Calculations on Li3CoH6 (C2/m) with the RPA on a reaction (on r2SCAN's orbitals, with some energies from r2SCAN) (remark: from its rivals) yield an average E_des for full H₂ desorption at the RPA level of 1.10 eV per molecule.